Computed values

According to DEVSIM, from AMSET on r²SCAN's bands, discandium trisulfide in Fddd, no. 70 (carriers: holes, level: amset, length: 16, thickness: 5, oxide: 1, gates: 2, supply: 0.7, off: -8) has an on-current of the p-type transistor of 483 μA/μm.